Computed values

When Hf8Zr4AlGa3 (Fmm2) is calculated with r²SCAN, the mean distance from Ga to its 12 nearest neighbours is 3.072 Å.